formula, space group, system, method, remark, "Q (V_Al mechanism, equilibrium, Ti-rich, from the most stable site) [eV]", "activation energy for Al-vacancy-mediated diffusion at equilibrium under Al-rich conditions, referenced to the most stable site [eV]"
titanium trialuminide, "I4/mmm, no. 139", "dissolved Li, chemical-potential range limited by precipitation of the pure elements or by vacancies forming spontaneously, without other compounds as competing phases", optB86b-vdW on r2SCAN geometries, the same calculation in r2SCAN missed its lab check; this route is in doubt, 2.66, 4.44